{"compound": "Ti6PtAs2", "space_group": "P-62m", "method": "r2SCAN meta-GGA", "electronic DOS in a window of about ±0.2 eV centered on the Fermi energy [states/eV per atom]": 0.715}
{"compound": "Ti₂NbSn", "space_group": "Ama2, #40", "method": "AM05", "electronic DOS in a window of about ±0.2 eV centered on the Fermi energy [states/eV per atom]": 1.605}